Calculated properties

NaGaW2O8 [P2/c]
functional: r²SCAN+U
shear modulus: 51 GPa
Young's modulus: 132 GPa

Ca3Au2Bi2 [Immm]
functional: r²SCAN+rVV10
formation energy: -0.79 eV/atom

NbI2Cl2(010) [Immm]
functional: r²SCAN+rVV10
surface energy: 0.16 J/m2

Sc2O2S [P63/mmc]
functional: r2SCAN
density: 3.78 g/cm³
energy above competing phases: -34 meV/atom
cohesive energy: 6.68 eV/atom

Sr2Ga3Al [P-6m2]
functional: r2SCAN
shear modulus: 35 GPa
Young's modulus: 83 GPa

MnNi5 [P4/mmm]
functional: r2SCAN
largest atomic moment: 3.55 μB
magnetisation: 1.26 T
size of the spin polarisation at Fermi level: 65 %
lead of parallel spins over the best other order: 23 meV per magnetic atom

BaSr2Au2 [R-3]
functional: r2SCAN
shear modulus: 10 GPa
Young's modulus: 27 GPa

Hf4GeSi3 [P21/m]
functional: r²SCAN, Reuss's bound at 300 K
Reuss bulk modulus at 300 K by r2SCAN: 148.4 GPa